1. RuNi₃SiGe (P6̄m2): DFT-LDA ΔHf -0.3 eV per atom
2. ScNbInC (P3̄m1): DFT (r2SCAN) ΔHf -0.6 eV per atom